DFT results

According to PBEsol, Pb at the Al position in WZ aluminum arsenide (dopant: Pb, 25%) has a theoretical largest spacing between adjacent energy levels near the Fermi level of 0.387 eV and a theoretical HOMO-LUMO gap of 0.000 eV. As measured, undoped AlAs (F-43m) has a band gap of 2.16 eV (298 K). At the HSE06 level, In at the Si position (site 2 of 3) in ordered Ge1.5Si1.5N4 (Pm) (1 out of 6) shows a theoretical largest spacing between adjacent energy levels near the Fermi level of 3.467 eV, a theoretical HOMO-LUMO gap of 0.000 eV, a net spin magnetisation per cell of 0.996 Bohr magnetons and a maximum atom-resolved spin moment of 0.241 Bohr magnetons.